DFT results

Crystal	Space group	System	Theory	Remark	Result
SnSSe	P3m1	P3m1 order with 40% unlike pairs	r2SCAN+D3(BJ)	doubtful: it includes the strain energy of another functional's geometry	E_f -0.51 eV/atom
zinc-blende SiGe	No. 216	-1% equibiaxial strain in (001)	LDA	-	theoretical lowest direct band-gap energy E_dir 1.795 eV